We ran GGA-PBEsol on InGa (No. 11) and found that its crystal density is 7.042 g cm⁻³, its nearest-neighbor distance averaged over all atoms is 2.934 Å, its lattice parameter along the a axis is 3.195 Å, its cell length b is 4.097 Å, its c lattice constant is 6.670 Å and its β angle of the conventional unit cell is 94.71 degrees.

When MnPt2Ga (Fm-3m) is calculated with WC, the density of states within about 0.2 eV of the Fermi energy is 0.520 states/eV per atom, the average band velocity magnitude at EF is 6.103 10⁵ m/s, the spin polarization near the Fermi level is -17.40 % and the largest atomic spin magnetic moment is 3.676 μ_B.

When Rh2ZnSi (No. 123) is calculated with LDA, the ΔHf is -0.74 eV/atom.

We ran HSE on CdSnTeO6 (P312) and found that its computed lowest direct bandgap is 3.761 eV.